Calculated properties

RuO adsorption on Ru/Si-terminated CsCl-type RuSi(110) was studied in rev-vdW-DF2 (remark: this method missed its lab check), where its ΔEf (vs. Ru(s), H2O(g), H2(g)) equals 1.87 eV. Within r2SCAN with HSE06 band edges, interstitial Ti in wurtzite GaN (P63mc) (remark: a lower state may be missing; less sure for a partly filled d or f shell; the host's gap may be too narrow) is found to have an E(+2/+1) - E_VBM of 3.03 eV and an E_CBM - E(+2/+1) of 0.18 eV. Within DFT-PBEsol, interstitial Cl in 4H-SiC (P63mc) (in the lowest form on its migration path) (remark: not checked against measurements) is found to have a lowest principal value of the force dipole tensor at defect charge q = +1, Fermi level at the top of the valence band (positive when it dilates the crystal) of 11.5 eV, an intermediate principal double-force moment of the defect (elastic dipole, positive = expansive), charge +1, Fermi level at the top of the valence band of 16.2 eV and a highest principal component of the elastic dipole tensor, P_max (charge state +1, Fermi level at the valence band maximum, positive for expansion of the host) of 40.3 eV. the gas-phase dissociation SiMe2(nPr)⁻ → SiMe(nPr)⁻ + CH3 was studied in ωB97M-V//ωB97X-D3(BJ) (remark: not checked against measurements), where its D(0 K) equals 3.21 eV. an isolated neutral O–Hf atom pair (lowest electronic state found, relative to the separated-atom limit) was studied in scalar-relativistic LDA (remark: not checked against measurements), where its E_int at R = 0.2 Å equals 9069.7 eV, its E_int at R = 0.25 Å equals 5528.8 eV, its E_int at R = 0.3 Å equals 3585.1 eV, its E_int at R = 0.35 Å equals 2393.1 eV, its E_int at R = 0.4 Å equals 1641.3 eV and its E_int at R = 0.45 Å equals 1159.1 eV. Within r2SCAN+rVV10, bis(cyclopentadienyl)cobalt adsorbed on clean W(110) surface (1.13 nm² supercell) (remark: the adsorbed molecule has a nearly broken bond) is found to have a supercell dipole moment change due to adsorption, positive when the positive end points to the vacuum of 0.84 e Å, a work function change upon adsorption of -1.36 eV, a zero-point energy correction to the adsorption energy of -0.03 eV and a harmonic ΔS of adsorption at 250 °C and 1 bar of -219 J/(mol K). anti-CdI2-type Ti2O (P-3m1) (r2SCAN structure) was studied in HSE06 + Boltzmann transport with a constant mean free path (remark: the same calculation in r2SCAN missed its lab check; a component's sign depends on the scattering that is assumed), where its ordinary RH at 295 K (H ∥ a, low-field limit, negative if electron-like) equals -3.85 ×10⁻¹⁰ m³/C, its low-field ordinary Hall coefficient RH at 295 K for B ∥ c equals 0.330 ×10⁻¹⁰ m³/C and its orientationally averaged weak-field ordinary Hall coefficient at 295 K equals -2.46 ×10⁻¹⁰ m³/C. A phosphorus vacancy in zinc blende InP (No. 216) (charge 0, spin 1/2, about D2d symmetry, nucleus: P with 4 In at 2.55 to 2.57 Å, 2.57 Å from the atom with the most spin, mean of 8 alike) was studied in DFT-HSE06 (remark: this charge is never the stable one; a mean over unlike nuclei or directions; the isotropic part lacks core polarization), where its ³¹P isotropic hyperfine interaction a_iso equals 83.0 MHz and its b(³¹P) (A∥ = a + 2b) equals 12.5 MHz. A surface Si atom (bonded to 4 Ni and Si, and to Si of the adsorbate; 0.1 Å above the adsorbate-free surface's top heavy atom) beside intact adsorbed SiHCl3 on clean NiSi(010) surface (indexed in Pnma with b as the shortest axis) (surface coverage 0.89 nm⁻²) was studied in r2SCAN+rVV10 (remark: the thin slab distorts; the surface is metastable, as it has a lower form; at best metastable, as a reacted form is lower), where its shortest Si–Ni bond length equals 2.28 Å, its largest bonded Si–Ni distance equals 2.44 Å, its bond distance R(Si–Si) equals 2.49 Å and its surface–adsorbate Si–Si bond distance equals 2.38 Å. Within r2SCAN+rVV10, the reaction Mg-O + H2O → Mg-OH + H-O of one molecule with one Mg-O bond in MgAl2O4 with an amorphous structure (one Mg–O bond (1.97 Å, chosen for a low saddle-point energy), Mg under attack 5-fold coordinated by O, leaving O shared by 1 Al and 2 Mg at 94° and 137° to the bond) (remark: a learned potential made the glass; other bonds change too; the molecule falls apart with no barrier; the attacked bond doesn't fully break) is found to have a zero-point contribution to the energy of reaction (referenced to the isolated molecule and pristine glass) of 0.12 eV. The removal of one surface atom as SiF3(g) on Si(110), with one H on each top Si atom, after adsorbing 3.2 HF per nm² (1.25 nm² cell) was studied in HSE06//r2SCAN+rVV10 (remark: not checked against measurements; a rebuilt layer, which a real surface needn't reach; an upper bound), where its removal energy at the easiest site found, with any ligands taken from the surface equals 2.82 eV. the solution-phase equilibrium [VO2(C2H4O2)(H2O)3]⁺ ⇄ [VO(C2H3O2)(OH)2(H2O)] + H⁺ + H2O (solvent: water) (ligand, in any protonation state: acetate) was studied in DLPNO-CCSD(T)/CBS//B3LYP-D4 plus ωB97M-V/SMD solvation with no outer waters and a literature proton hydration energy (remark: the same calculation in ωB97M-V/SMD missed its lab check; the method's mean absolute error on like measurements is 4.4 log units), where its pK_a at 25 °C equals -0.3. One CO molecule in densified SiO2 glass (energetically preferred site in one glass model, centered 2.99 Å from the nearest atom of the unperturbed network, closest approach O–O at 2.91 Å) was studied in PBE0-D3(BJ) on r2SCAN+rVV10 geometries (remark: not checked against measurements; the glass is a bond-switching model), where its solution energy E_sol (gas-phase reference, negative = bound) equals -0.30 eV. Mo–I bond cleavage in adsorbed MoI on Mo(321), leaving Mo* and I* was studied in RPBE//rev-vdW-DF2, where its activation barrier relative to the adsorbed reactant equals 0.21 eV. The reaction O-H* + Hf(MeCp)2Me(OMe) → O-Hf(MeCp)2(OMe)* + CH4 (Hf(MeCp)2Me(OMe) = methoxo(methyl)bis(methylcyclopentadienyl)hafnium) at a full inhibitor layer of bis(dimethylamino)dimethylsilane (bound by SiMe2(NMe2)2 + H* → SiC4H12N* + C2H7N; 1.7 per nm²), less one molecule per cell, on a-HfO2 with a surface OH coverage of 6.7 per nm² (at a gas pressure of 10 Pa, in a 1.19 nm² simulation cell) was studied in transition-state theory on ωB97M-V//r2SCAN+rVV10 (remark: not checked against measurements; a spectator ligand has slipped on or left its metal; one patch of a glass that a learned potential made; with estimated vibrations), where its log10 k_fwd (k_fwd in s⁻¹, adsorbed reactant) at 250 °C equals -7.6. Within RPBE//rev-vdW-DF2, the conversion of cyclo[CH(SiH2)CHCHCHCH]* to cyclo[CH(SiH)CHCHCHCH]* + H* over PtSi(011) (Si-terminated, axes chosen so that b < a < c) (remark: the barrier may be too low, as DFT didn't follow the whole path) is found to have an activation barrier relative to the adsorbed reactant of 0.73 eV. an O vacancy in a stack of amorphous HfO2 and amorphous SiO2 between TiN(001) electrodes with 1.7 more O per nm² (9.1 Å from the electrode's outer plane at interface 1 (with the amorphous HfO2) and 3.2 Å from the boundary between the oxides, in the amorphous HfO2, at a site bonded to 4 Hf, 8.6×10¹³ per cm²) was studied in LAK (remark: one site in one model), where its charge state q(EF = EF,electrode) equals 0.00 e and its number of electrons the electrode gains from the defect, from Bader analysis equals 0.03. Within B3LYP-D4/C-PCM with no outer waters, aqueous [Bi(C6H5O7)(H2O)4] (distorted capped trigonal prismatic, singlet, ligand bound by 1 alcohol O and 2 carboxyl O, protonated at carboxyl O; ligand, in any protonation state: citrate) is found to have a d(O–H) of the most positively charged hydrogen of 0.971 Å, a ZPVE of 555.9 kJ/mol and a coordination number of Bi of 7. The reaction Si(nPr)(OMe)3 → Si(nPr)(OMe)2* + OMe* (Si(nPr)(OMe)3 = trimethoxy(propyl)silane) on TiN (100), bare (1.16 nm² supercell) was studied in r2SCAN+rVV10 (remark: crowded by its periodic images), where its q_Bader of the reacting Ti atom at the transition state equals 1.90 e, its q_Bader of the reacting Si atom at the transition state equals 3.15 e and its q_Bader of the reacting O atom at the transition state equals -1.21 e. An O atom (bonded to 4 In; 3.92 Å from the defect) at interstitial H (charge -1; as H on metal; nearest metals In at 1.8 Å, In at 1.8 Å, In at 3.2 Å, In at 3.3 Å and In at 3.5 Å) in amorphous In-Ga-Zn oxide (In:Ga:Zn = 10:1:1) was studied in DFT-r2SCAN (remark: such values missed their lab check; a learned potential made the glass; usually not the lowest form at this charge; includes a lasting rearrangement of the glass), where its electric quadrupole coupling constant C_Q of the O-17 nucleus equals 3.08 MHz and its quadrupolar asymmetry parameter ηQ equals 0.74. one Y atom on a free-standing trigonal-prismatic (1H) MoS2 monolayer lacking one S atom in the upper face and the S atom directly beneath it was studied in RPBE on r2SCAN+rVV10 geometries (remark: the same calculation in r2SCAN+rVV10 missed its lab check), where its binding strength at the deepest site, measured from the isolated atom (positive if bound) equals 4.41 eV, its transition-state energy relative to the isolated atom, for passage through the sheet equals 0.83 eV, its lowest-energy-site energy with respect to an adatom on the pristine monolayer equals -2.61 eV and its energy at the through-sheet saddle point with respect to an adatom on the defect-free sheet equals 2.63 eV. hexafluorobutadiene adsorbed on bare Ru(0001) (not dissociated, surface concentration 0.99E14 cm-2) was studied in rev-vdW-DF2, where its shortest bond from adsorbate C to surface Ru equals 2.09 Å. An O atom (neighbours Ga at 2.00 Å (which has 4 O), In at 2.05 Å (4 O), In at 2.09 Å (6 O); 2.55 Å from the defect) at interstitial H (charge -1; as H on metal; nearest metals Ga at 1.7 Å, Zn at 1.8 Å, Ga at 3.1 Å, In at 3.4 Å and In at 3.5 Å) in underdense amorphous InGaZnO4 of density 4.75 g/cm³ was studied in DFT-r2SCAN (remark: not checked against measurements; a learned potential made the glass; usually not the lowest form at this charge; without the cell's charged background, about 0.2 eV higher per unit of positive charge; with the core hole its sign may differ), where its initial-state contribution to the O 1s binding energy shift from the average over O atoms in the defect-free film equals -0.22 eV and its O 1s binding energy shift in the initial-state approximation, relative to the same atom without the defect equals -0.83 eV. Within rev-vdW-DF2, layer of F adatoms on the (110) surface of CoAl with mixed Al-Co termination (surface cell area 0.91 nm²) (remark: not checked against measurements; the surface itself rearranges; the program warned about an electronic state) is found to have an E_f per adsorbate at 11.0 nm⁻² (average, referenced to F2(g)) of -3.65 eV and an E_f per adsorbate at 13.2 nm⁻² (average, referenced to F2(g)) of -3.62 eV. Within ωB97M-V//ωB97X-D3(BJ), the gas-phase dissociation Ti(C5Me5)(OMe)2 → Ti(OMe)2 + C5Me5 (remark: not checked against measurements) is found to have a dissociation energy at 0 K of 3.89 eV. loss of neutral OH from gas-phase Sc(OH)⁺ to give Sc⁺ was studied in ωB97M-V//ωB97X-D3(BJ) (remark: not checked against measurements; unsure, as CCSD(T) disagrees), where its D(0 K) equals 5.14 eV. Within TASK on r2SCAN geometries, GaAs (F-43m) with Si on 1.56% of the Ga sites (3.4×10²⁰ cm⁻³) (periodic array of neutral dopants, at the undoped r2SCAN lattice, no spin-orbit coupling) (remark: the same calculation in HSE06 missed its lab check) is found to have a theoretical doping-induced band gap change between the host-like band edges of -0.042 eV. Si(OH)3–CH3 + H3O⁺(aq) (Si–C acid hydrolysis, low-k OSG cluster model) (reactants plus 3 explicit H2O, etchant conc. 1 M, dissociative mechanism) was studied in ωB97M-V/SMD//B3LYP-D4 (remark: this method missed its lab check; the change with temperature is unreliable; probably too high, as the hydronium must stay beside the bond), where its activation free energy at 80 °C (largest rise from the reactants or any earlier minimum) equals 188.1 kJ/mol, its log10 of the Eyring rate constant per bond (s⁻¹) at 80 °C and 1 M etchant equals -15.0, its activation free energy at 160 °C (largest rise from the reactants or any earlier minimum) equals 204.0 kJ/mol and its log10 of the Eyring rate constant per bond (s⁻¹) at 160 °C and 1 M etchant equals -11.6. the gas-phase reaction GaF3(PH3) → GaF3 + PH3 was studied in ωB97M(2)//PBE0-D3(BJ) (remark: this method missed its lab check), where its bond dissociation enthalpy, ΔH_298 equals 83.7 kJ/mol. Within LAK on r2SCAN geometries, an O atom (neighbours Ga at 1.86 Å (which has 4 O), In at 2.22 Å (5 O), In at 2.24 Å (6 O); 2.43 Å from the defect) at an O vacancy (charge +1; the missing O was bonded to 2 In and 2 Ga; nearest metals In at 1.8 Å, Ga at 2.0 Å, In at 2.3 Å, Ga at 2.8 Å and Ga at 3.4 Å) in amorphous In-Ga oxide (In:Ga = 2:1) (remark: a learned potential made the glass; it may ionize in a larger cell; this form is never the stable one in HSE06) is found to have an atomic s spin population ρs in the PAW sphere of 0.009 electrons and a p-electron spin moment of the atom within its PAW sphere of 0.057 electrons. Within ωB97M-V//ωB97X-D3(BJ), the gas-phase dissociation Si(NMe2)2(OEt) → Si(NMe2)2 + OEt (remark: not checked against measurements; a structure keeps a stray imaginary mode) is found to have a dissociation energy at 0 K of 2.72 eV. Within RPBE//r2SCAN+rVV10, the reaction Cl* → Cl(g) (desorption of a radical) at a surface C atom at a step's edge on H-precovered 4H-SiC(0001) surface with bilayer steps, bare only where the reaction needs open sites (with an H-terminated C neighbour, 2.62 nm² supercell) (remark: not checked against measurements) is found to have an energy of desorption of 2.67 eV.